Simulation summary

Q: What does HSE06 give for K₂Ag₂GeSe₄(0 1 0) in Fddd, No. 70 (film 6.8 angstroms in thickness)?
A: The calculated energy gap is 2.6 eV.
As measured, bulk K2Ag2GeSe4 (orthorhombic) has a band gap of 2.0 eV.

Task: estimate the HSE06 result for the (10-10) surface of RhNiP in P-62m (10.2 Å film).
Answer: calculated energy gap 0.0 eV

Task: estimate the HSE06 result for CoCu₂Al₃(112̄0) in P3m1, No. 156 (film 4.1 angstroms in thickness).
Answer: calculated energy gap 0.0 eV

Task: estimate the r²SCAN result for Ra₂YMoO₆(1 1 0) in Fm3̄m, No. 225 (film 8.9 angstroms in thickness).
Answer: calculated energy gap 0.0 eV

Q: What does r²SCAN give for ordered GeS₀.₅Te₀.₅(1 1 0) in P2₁/m, No. 11 (film 16.4 angstroms in thickness)?
A: The calculated energy gap is 0.7 eV.

Q: What does HISS give for FeCoNi₂ in P3̄m1, No. 164?
A: The calculated energy gap is 0.0 eV.

Q: What does r2SCAN+D3(BJ)-ATM+SOC give for Ca₂Rh(1 1 1) in Fm3̄m, No. 225 (film 7.9 angstroms in thickness)?
A: The calculated energy gap is 0.0 eV.

Q: What does HSE06 give for TiPd₄Ni₃Ge₄(0 0 1) in P4̄2m, No. 111 (film 19.2 angstroms in thickness)?
A: The calculated energy gap is 0.0 eV.

Task: estimate the r2SCAN+D3(BJ) result for Sc₃Pd₂Cu(1 1 0) in P4/mmm, No. 123 (film 9.2 angstroms in thickness).
Answer: calculated energy gap 0.0 eV

Q: What does LDA (VWN) give for PbCdSn2Se4 in C2/m?
A: The calculated energy gap is 0.2 eV.

Task: estimate the HSE06 result for ordered Ba₀.₅Sr₀.₂₅Ca₀.₂₅S in P2/m, No. 10.
Answer: calculated energy gap 3.1 eV

Task: estimate the r2SCAN+D3(BJ) result for ordered Cd₀.₈Zn₀.₂S₀.₈Se₀.₂(0 1 0) in Imm2, No. 44 (film 6.1 angstroms in thickness).
Answer: calculated energy gap 1.9 eV

Q: What does HSE03+SOC give for W₂CoPt(1 0 0) in I4/mmm, No. 139 (film 9.4 angstroms in thickness)?
A: The calculated energy gap is 0.0 eV.

Task: estimate the r²SCAN result for PdAu₂In(1 0 0) in I4̄m2, No. 119 (film 8.2 angstroms in thickness).
Answer: calculated energy gap 0.0 eV

Task: estimate the HSEsol result for GdLa₂O₃(101̄0) in P3̄m1, No. 164 (film 6.1 angstroms in thickness).
Answer: calculated energy gap 0.0 eV

Q: What does HSE06 give for InGaNSb(1 0 0) in Pmn2₁, No. 31 (film 9.6 angstroms in thickness)?
A: The calculated energy gap is 0.9 eV.

Q: What does HSE06+D3 give for an isolated sheet of In₅GaSe₃S₃ in Cm, No. 8 (number of layers: 2)?
A: The calculated energy gap is 2.1 eV.

Task: estimate the HSE06 result for CaHe₂ZrF₆(1 1 0) in Fm3̄m, No. 225 (film 6.0 angstroms in thickness).
Answer: calculated energy gap 8.8 eV

Task: estimate the r2SCAN+D3(BJ) result for an isolated sheet of Sb₆S₂Se₂Te₅ in C2/m, No. 12 (number of layers: 2).
Answer: calculated energy gap 0.7 eV

Q: What does HSE06 give for ordered Rb₀.₅Li₀.₅HCl₂ in I222, No. 23?
A: The calculated energy gap is 6.6 eV.

Task: estimate the HSE06 result for MgNiIn(0 1 0) in Pnma, No. 62 (film 6.4 angstroms in thickness).
Answer: calculated energy gap 0.0 eV

Q: What does HSEsol give for BaScCuSe₃(0 1 0) in P2₁/m, No. 11 (film 6.0 angstroms in thickness)?
A: The calculated energy gap is 1.8 eV.

Task: estimate the HSE06 result for La₅RuTe₄(0 0 1) in I4/m, No. 87 (film 12.8 angstroms in thickness).
Answer: calculated energy gap 0.0 eV

Task: estimate the PBEsol result for BaSrPdAg in F4̄3m, No. 216.
Answer: calculated energy gap 0.0 eV

Task: estimate the PBEsol result for MnCoCuNi in Pmmm, No. 47.
Answer: calculated energy gap 0.0 eV

Task: estimate the PBEsol result for lithium orthoantimonate in P2/c, No. 13.
Answer: calculated energy gap 3.2 eV

Task: estimate the PBEsol result for Sc4IrCuAuIn in P2/m.
Answer: calculated energy gap 0.0 eV

Task: estimate the r²SCAN result for RaNa₂SiS₄ in I4̄2m, No. 121.
Answer: calculated energy gap 3.5 eV

Task: estimate the HSE06 result for ordered Hg₀.₅Zn₀.₅S₀.₅Se₀.₅ in Cm, No. 8.
Answer: calculated energy gap 1.1 eV

Q: What does r²SCAN give for VW₃CN₃(112̄0) in P3m1, No. 156 (film 4.3 angstroms in thickness)?
A: The calculated energy gap is 0.0 eV.

Q: What does HSE06 give for ordered Mg₀.₂₅Cd₀.₅Zn₀.₂₅S(112̄0) in R3m, No. 160 (film 10.0 angstroms in thickness)?
A: The calculated energy gap is 3.1 eV.

Q: What does HSE06 give for the (010) surface of Sc3RhCo2Ge3 in Amm2 (11.0 Å film)?
A: The calculated energy gap is 0.0 eV.